DFT results

Compound	Symmetry	Functional	Formation energy [eV/atom]
tetragonal LaSc$_2$Pd	#123	r²SCAN	-0.41